r²SCAN + transition-state theory predicts that hydrogen interstitial (H_i) in amorphous In-Zn oxide with In:Zn = 5:1 (sample #5, 174 atoms) (remark: a learned potential made the glass; not checked against measurements) has a ratio of the proton's diffusivity to the deuteron's (at 100 °C) of 2.9, a ratio of the proton's diffusivity to the deuteron's (at 200 °C) of 2.2, a ratio of the proton's diffusivity to the deuteron's (at 300 °C) of 1.9 and a ratio of the proton's diffusivity to the deuteron's (at 400 °C) of 1.7.

r²SCAN + transition-state theory predicts that hydrogen interstitial (H_i) in amorphous In-Ga oxide with In:Ga = 1:2 (sample #1, 180 atoms) (remark: a learned potential made the glass; not checked against measurements) has a ratio of the proton's diffusivity to the deuteron's (at 100 °C) of 2.8, a ratio of the proton's diffusivity to the deuteron's (at 200 °C) of 2.0, a ratio of the proton's diffusivity to the deuteron's (at 300 °C) of 1.7 and a ratio of the proton's diffusivity to the deuteron's (at 400 °C) of 1.6.

r²SCAN + transition-state theory gives interstitial hydrogen in low-density amorphous InGaZnO₄ (4.75 g/cm³) (sample #2, 168 atoms) (remark: a learned potential made the glass; not checked against measurements) a ratio of the proton's diffusivity to the deuteron's (at 100 °C) of 5.5, a ratio of the proton's diffusivity to the deuteron's (at 200 °C) of 3.4, a ratio of the proton's diffusivity to the deuteron's (at 300 °C) of 2.6 and a ratio of the proton's diffusivity to the deuteron's (at 400 °C) of 2.2.